Simulation summary

[transition-state theory on rev-vdW-DF2//r²SCAN+rVV10] methylated amorphous SiO2 (a model of SiOCH), with 2.8 Si-CH3 and 1.4 OH per nm², carrying the product of O-H* + Mo(NtBu)2(NMe2)2 → O-Mo(NtBu)2(NMe2)* + HNMe2, H2 adsorbed, lateral cell area: 1.45 nm² (remark: not checked against measurements; one patch of a glass that a learned potential made; the reference surface relaxed to a lower form; the slab may have a lower form): log10(k_des/s⁻¹) for molecular desorption at 450 °C = 13.2